DFT results

* Si0.5Ge0.5(100), with OH on each dimer's Si and H on its Ge, on alternate sides of the row, recoil ejection of H from the surface, kick along the outward normal to the H atom, which has 1 H-O bond to the surface and is outermost, 1.22 nm² cell at 0 K, one trajectory after a recoil of 5.239 eV: r²SCAN molecular dynamics magnetic moment within the H's atomic spheres (at 1.81 fs) 0.00 μB, magnetic moment within the H's atomic spheres (at 4.31 fs) 0.20 μB, magnetic moment within the H's atomic spheres (at 9.4 fs) 0.34 μB, magnetic moment within the H's atomic spheres (at 17.12 fs) 0.38 μB